First-principles data

wurtzite gallium nitride (space group P63mc), complex formed by Si substituting for Ga and Ca substituting for Ga, charge 0, C1 symmetry, local vibrational mode: the 6th highest of 9, mostly of atoms other than the defect's Si, in a phonon gap / DFT (r2SCAN) / share of the mode's kinetic energy (on an N 1.79 Å from the defect's Si) 0.23 / share of the mode's kinetic energy (on an N 1.72 Å from the defect's Si) 0.21 / share of the mode's kinetic energy (on a nearby N) 0.20 / share of the mode's kinetic energy (on an N 1.78 Å from the defect's Si) 0.11 / share of the mode's kinetic energy (on a nearby Ca) 0.03 / share of the mode's kinetic energy (on an N 1.80 Å from the defect's Si) 0.02
zinc-blende gallium arsenide (space group F-43m), complex formed by a missing Ga atom and B substituting for Ga, charge -1, Cs symmetry, local vibrational mode: the 2nd highest of 3 / DFT (r2SCAN) / share of the mode's kinetic energy (on the defect's B) 0.93 / share of the mode's kinetic energy (on an As 2.19 Å from the defect's B, the higher in share of 2 such) 0.02 / share of the mode's kinetic energy (on an As 2.19 Å from the defect's B, the lower in share of 2 such) 0.02 / angle of the motion from a ⟨110⟩ direction (for the defect's B) 1 degrees
C-type yttrium oxide, complex formed by Ge substituting for Y and Al substituting for Y, charge -1, C1 symmetry, local vibrational mode: the 2nd highest of 3 found about its light atoms, mainly a stretch of O-Al / DFT (r2SCAN) / share of the mode's kinetic energy (on an O 1.82 Å from the defect's Al) 0.50 / share of the mode's kinetic energy (on the defect's Al) 0.14 / share of the mode's kinetic energy (on a nearby O) 0.07
BN (space group F-43m), Mg on B's site next to interstitial H, charge -2, Cs symmetry, local vibrational mode: the 2nd highest of 3, a bend or wag of H across its bond to B / DFT (r2SCAN) / share of the mode's kinetic energy (on the defect's H) 0.96 / angle of the motion from a ⟨100⟩ direction (for the defect's H) 20 degrees
β-gallium oxide, complex formed by Si substituting for Ga and Al substituting for Ga, charge +1, at a 6-fold site of Ga and a 4-fold site of Ga, Cs symmetry, local vibrational mode: the 3rd highest of 4 / DFT (r2SCAN) / share of the mode's kinetic energy (on the defect's Si) 0.33 / share of the mode's kinetic energy (on an O 1.65 Å from the defect's Si, the higher in share of 2 such) 0.22 / share of the mode's kinetic energy (on an O 1.65 Å from the defect's Si, the lower in share of 2 such) 0.19 / share of the mode's kinetic energy (on an O 1.66 Å from the defect's Si) 0.11
zinc-blende gallium phosphide (space group F-43m), complex formed by O substituting for P and N substituting for P, charge 0, Cs symmetry, local vibrational mode: the 4th highest of 5 / DFT (r2SCAN) / share of the mode's kinetic energy (on the defect's O) 0.87 / share of the mode's kinetic energy (on a Ga 1.99 Å from the defect's O) 0.03 / angle of the motion from a ⟨111⟩ direction (for the defect's O) 18 degrees
hexagonal lanthanum oxide (space group P-3m1), complex formed by an interstitial H atom and Zr substituting for La, charge +2, C1 symmetry, local vibrational mode: the highest of 3 found about its light atoms, mainly a stretch of O-H / DFT (r2SCAN) (remark: the structure may be metastable in r2SCAN; further local modes may be missing) / share of the mode's kinetic energy (on the defect's H) 0.94 / share of the mode's kinetic energy (on an O 0.99 Å from the defect's H) 0.06 / angle of the motion from the c axis (for the defect's H) 51 degrees
diamond-cubic germanium, complex formed by a substitutional N dopant and a substitutional Al dopant, at the measured lattice, charge -2, Cs symmetry, local vibrational mode: the 2nd highest of 5 / DFT (r2SCAN) (remark: the cell may be too small) / share of the mode's kinetic energy (on the defect's N) 0.91 / share of the mode's kinetic energy (on a Ge 1.92 Å from the defect's N, the higher in share of 2 such) 0.04 / share of the mode's kinetic energy (on a Ge 1.92 Å from the defect's N, the lower in share of 2 such) 0.04 / angle of the motion from a ⟨110⟩ direction (for the defect's N) 0 degrees